DFT results

| Formula | Space group | Method | Optical absorption per unit volume of a small spherical particle in water between 400 and 700 nm [μm²/μm³] | Optical absorption per unit volume of a small spherical particle in water between 700 and 1350 nm [μm²/μm³] |
|---|---|---|---|---|
| tetragonal Mn3ZnGa2 | P4/mmm | r2SCAN | 14 | 5.6 |
| ScNbSb | Pnma | r2SCAN | 14 | 4.8 |
| Nb2Ru3Ga | Cmmm | r2SCAN | 6.6 | 3.4 |
| tetragonal TiNbSn4 | I4/mcm | r2SCAN | 12 | 5.3 |
| cubic VNiRuGa | F-43m | r2SCAN | 7.6 | 3.6 |
| orthorhombic ScSi | Pnma | r2SCAN | 14 | 6.7 |
| orthorhombic Lu2CoB6 | Pbam | r2SCAN | 14 | 5.8 |
| monoclinic Pd2Cu2Au | C2/m | r2SCAN | 20 | 4.6 |
| tetragonal Mn3Co | P4/mmm | r2SCAN | 10 | 4.3 |
| trigonal Sc3Rh4Ga2 | P-3m1 | r2SCAN | 13 | 4.6 |
| UCoAs2 | P4/nmm | r2SCAN | 12 | 4.4 |
| tetragonal Hf3Cu4Si6 | I4/mmm | r2SCAN | 13 | 4.5 |
| orthorhombic BiIn2Te3 | Immm | r²SCAN+rVV10 | 12 | 4.2 |
| hexagonal Cu2Ga | P-62m | r2SCAN | 15 | 4.2 |
| orthorhombic Hf4Ni3Pt | Pmm2 | r2SCAN | 16 | 5.0 |
| Ba2ScIrO6 | Fm-3m | r2SCAN | 10 | 1.3 |
| tetragonal Pt5CuSi | P4/mmm | r2SCAN | 17 | 4.1 |
| cubic AgIr5S8 | F-43m | r2SCAN | 11 | 7.6 |
| Pd5AlI2 | I4/mmm | r²SCAN+rVV10 | 20 | 3.6 |
| ScMo5 | Cmmm | r2SCAN | 9.3 | 3.2 |
| LuFe2Si2 | I4/mmm | r2SCAN | 18 | 6.4 |
| NbGaSi | Cmcm | r2SCAN | 7.6 | 3.4 |
| Zr2Fe3Rh | P63/mmc | r2SCAN | 11 | 3.1 |
| tetragonal HgZnO2 | I-42d | r2SCAN | 10 | 6.4 |
| cubic La6Mg23Sb | Fm-3m | r2SCAN | 20 | 4.2 |
| tetragonal PdPt4Au | P4/mmm | r2SCAN | 13 | 2.3 |
| tetragonal HfZr2InC | P4/mmm | r2SCAN | 7.5 | 5.0 |
| La7Bi2SbN2 | I4/mmm | r²SCAN+rVV10 | 14 | 13 |
| tetragonal Ni5ZnAl4 | P4/mmm | r2SCAN | 23 | 7.6 |
| tetragonal GdAu2Si2 | I4/mmm | r2SCAN | 14 | 6.0 |
| orthorhombic ScAuGe | Pnma | r2SCAN | 11 | 2.9 |
| monoclinic MgPd4Pt2 | C2/m | r2SCAN | 15 | 2.9 |